Calculated properties

Q: What does one-shot HSE06 on r2SCAN+rVV10 orbitals and geometries give for an unsupported 8-cation-layer ZrO2 (110) slab cleaved from the monoclinic P21/c phase (bare) (remark: not checked against measurements; the k-mesh can miss a band edge)?
A: The χ (bulk CBM, two-surface average) is 1.50 eV.

Task: estimate the HSE06 on r2SCAN+rVV10 geometries result for a substrate-free ultrathin film of anatase-type TiO2 (parent space group I41/amd, (100) orientation, 4 cation layers) (bare) (remark: not checked against measurements; the k-mesh can miss a band edge).
Answer: χ (bulk CBM, two-surface average) 4.31 eV